HSE run on AgCd2AlS4 in Aem2 finished: formation energy from the elements = -0.8 eV/atom
HSE run on ZrTaSr2O6 in No. 148 (remark: doubtful: it includes the strain energy of another functional's geometry) finished: formation energy from the elements = -3.1 eV/atom
SCAN run on LaLuO3 in R-3c finished: formation energy from the elements = -3.8 eV/atom
rVV10 run on C3H3N7O3 in No. 2 finished: formation energy from the elements = 0.0 eV/atom
HSE run on α-PbO in P4/nmm (remark: doubtful: it includes the strain energy of another functional's geometry) finished: formation energy from the elements = -1.1 eV/atom [observed: formation enthalpy = -218.9 kJ/mol, or -1.134 eV/atom (red, 298 K)]
SOGGA run on Mg2RbCsSbP in No. 164 finished: formation energy from the elements = -0.4 eV/atom
r²SCAN run on Fe2TeSe6 in P42/mnm finished: formation energy from the elements = 0.0 eV/atom
PET-OMat-S (machine-learned potential) run on Tl6Co5Mn in No. 65 finished: formation energy from the elements = 0.6 eV/atom
r2SCAN-L run on Nb2TaW6 in C2/m (remark: doubtful: it includes the strain energy of another functional's geometry) finished: formation energy from the elements = -0.1 eV/atom
BEEF-vdW run on LaY2O4I in P4/mmm finished: formation energy from the elements = -3.3 eV/atom
MACE-MPA-0 (machine-learned potential) run on RhCs2Cl4IBr in No. 107 (remark: doubtful: it relaxed to a cell whose proportions differ from the given one's by over 8%) finished: formation energy from the elements = -1.3 eV/atom
SevenNet-l3i5 (machine-learned potential) run on Zr2Br5Cl in Amm2 (remark: doubtful: it includes the strain energy of another functional's geometry) finished: formation energy from the elements = -1.5 eV/atom
MACE-MPA-0 (machine-learned potential) run on ZnPd2Rh5 in No. 139 finished: formation energy from the elements = 0.0 eV/atom
optB88-vdW run on Ga2IrHf5 in No. 139 (remark: doubtful: it includes the strain energy of another functional's geometry) finished: formation energy from the elements = -0.4 eV/atom
LAK run on pyrite-type PdF2 (remark: doubtful: it includes the strain energy of another functional's geometry) finished: formation energy from the elements = -1.5 eV/atom [observed: formation enthalpy = -495 kJ/mol, or -1.71 eV/atom (cubic (fluorite-type))]
PET-OMat-S (machine-learned potential) run on NbTa2SiC4 in No. 156 finished: formation energy from the elements = 0.0 eV/atom
MACE-MPA-0 (machine-learned potential) run on V2Ti3 in No. 166 finished: formation energy from the elements = 0.0 eV/atom
r²SCAN run on Cu2B2S3Se in P1 finished: formation energy from the elements = -0.4 eV/atom
HSE run on NiCu6Ge in P-6m2 (remark: doubtful: it includes the strain energy of another functional's geometry) finished: formation energy from the elements = 0.0 eV/atom
GGA-PBEsol run on Ir2Nb in No. 63 finished: formation energy from the elements = -0.5 eV/atom
BEEF-vdW run on MnFe11Co4Pd2Ni2 in I4mm (remark: doubtful: it includes the strain energy of another functional's geometry) finished: formation energy from the elements = 0.0 eV/atom
MACE-MPA-0 (machine-learned potential) run on ScY4Sb5 in No. 87 finished: formation energy from the elements = -1.1 eV/atom
vdW-DF-cx run on CoRh in No. 166 (remark: doubtful: it includes the strain energy of another functional's geometry) finished: formation energy from the elements = 0.1 eV/atom
r²SCAN run on CdMgGe2P3As in No. 1 finished: formation energy from the elements = -0.3 eV/atom
r²SCAN run on SnNbHf2 in No. 63 finished: formation energy from the elements = -0.3 eV/atom
rev-vdW-DF2 run on Pt2VTe6 in No. 164 finished: formation energy from the elements = -0.3 eV/atom
WC run on In2LaCsCl6 in No. 146 (remark: doubtful: it includes the strain energy of another functional's geometry) finished: formation energy from the elements = -1.7 eV/atom
HSE06+D3(BJ) run on SnZrSe2Te2 in C2/m finished: formation energy from the elements = -0.7 eV/atom
HSE run on La2PbO4 in No. 63 finished: formation energy from the elements = -2.7 eV/atom
r²SCAN run on MoIrO5 in No. 38 finished: formation energy from the elements = -1.4 eV/atom
GGA-PBEsol run on FeAcO6I in No. 149 (remark: doubtful) finished: formation energy from the elements = -1.6 eV/atom
r²SCAN run on In3Sc6Cd2Mg in No. 12 finished: formation energy from the elements = -0.4 eV/atom